crystal  symmetry  case  functional  result
(201) silver tantalate surface  P4/mbm  top layer a half layer of AgO, then O, from the bulk band edges  r2SCAN  CBM depth below vacuum 4.05 eV
(100) tantalum tetratelluride surface  P4/ncc  top layer 2 Te, then Te  r2SCAN+rVV10  vacuum work function 3.90 eV